Within rigid-ion Morse (force field), tetragonal ordered Ba₀.₅Ca₀.₅TiO₃ (space group I4̄2m, no. 121) (+2.4% isotropic strain within the (100) plane) (remark: doubtful) is found to have a volume of 12.6 Å^3/atom.